{"compound": "fluorinated bixbyite Y2O3(111), with 3.1 F per nm²", "system": "ligand transfer F* + TiCl4 → Cl* + TiFCl3, which hands Cl to a top Y atom (originally bonded to 3 O and 3 F), 1.94 nm² cell", "method": "rev-vdW-DF2//r²SCAN+rVV10", "remark": "r2SCAN+rVV10 missed its lab check on barriers; the ligand ends on another atom; the products lie above the transition state; the reagent may bind far more strongly at the surface's O; the saddle covers only part of the step", "largest cumulative energy rise from any state to a later one on the reaction and desorption pathway [eV]": 1.57}
{"compound": "SiC(100) surface", "space_group": "F-43m, #216", "system": "slab thickness 19.6 Å, surface cell 1×1, ions relaxed, plane spacing d = 1.09 Å at the cut, as-cut terminations Si and C, Si side, Si atom at depth 2.19 Å (outermost atom at 0)", "method": "r²SCAN", "remark": "may depend on the slab's thickness", "atomic displacement along the outward surface normal from the bulk-truncated position [Å]": 0.00, "in-plane shift Δr_∥ from the bulk lattice site [Å]": 0.00, "q_Bader [e]": 2.75, "minimum Si-C distance [Å]": 1.883}